DFT results

compound & system & functional & remark & rising-edge energy at 0.25 Mb in the O K-edge absorption spectrum [eV] & intensity-weighted mean energy of the O K-edge absorption (528–548 eV) [eV] & oxygen K-edge absorption peak energy (1st of 3 peaks) [eV] & hν at the 2nd of 3 O K-edge absorption maxima [eV] & oxygen K-edge NEXAFS peak position (3rd peak out of 3) [eV] \\
\hline
amorphous In-Ga-Zn-O (In:Ga:Zn = 3:2:1) & O atom (of a hydroxyl; neighbours In at 2.15 Å (which has 6 O), In at 2.19 Å (5 O), Zn at 2.42 Å (5 O); H at 0.985 Å; 0.98 Å from the defect) at interstitial H (charge +1; as a hydroxyl; nearest metals In at 2.4 Å, In at 2.6 Å, Ga at 2.6 Å, Ga at 2.6 Å and Zn at 2.7 Å), spectrum broadened by 1 eV, photon energies calibrated using the experimental ZnO peak & r²SCAN with a full core hole & such values missed their lab check; a learned potential made the glass & 533.36 & 539.07 & 535.1 & 538.1 & 539.7 \\